Simulation summary

With DFT-LDA, we obtain for the orthorhombic Ni3CuAl2(100) surface (Cmmm) (5.2 Å film) a calculated electronic band gap of 0.00 eV.
With r2SCAN meta-GGA, we obtain for monoclinic CdZn3S2Se2 (Cm) a calculated electronic band gap of 1.83 eV.
Calculations on a (100) thin film of Nb4SiBi2 (about 10 Å thick (on the ordered crystal's own axes), with Ta for the outermost Nb) with HSE06 hybrid DFT yield a calculated electronic band gap of 0.00 eV.
With r2SCAN-L, we obtain for tetragonal Y4RuNi3 (P4/mmm) a calculated electronic band gap of 0.00 eV.
With r2SCAN+rVV10, we obtain for tetragonal LaCoPdSb2 (P4/nmm) a calculated electronic band gap of 0.00 eV.
With AM05, we obtain for tetragonal TaV5Cr2 (I4/mmm) a calculated electronic band gap of 0.00 eV.
With HISS, we obtain for a (11-20) film of CaPtAl2 (about 9 Å thick (on the ordered crystal's own axes)) a calculated electronic band gap of 0.00 eV.
With SG4, we obtain for 2H-AgAlO2 a calculated electronic band gap of 1.50 eV. Experiment gives AgAlO2 (β, cristobalite type) a band gap of 2.95 eV.
With HSE12, we obtain for orthorhombic ordered In0.5Al0.5S (Pnma) a calculated electronic band gap of 1.52 eV.
Calculations on InAsF6 (R-3) with DFT-LDA yield a calculated electronic band gap of 3.60 eV.
Calculations on rock-salt YN (Fm-3m) with HSE06 hybrid DFT yield a calculated electronic band gap of 1.09 eV. Measurements on it find a band gap of 1.5 eV.
Calculations on the tetragonal Ir3CuZn4(100) surface (I4/mmm) (8.4 Å film) with r2SCAN+SOC yield a calculated electronic band gap of 0.00 eV.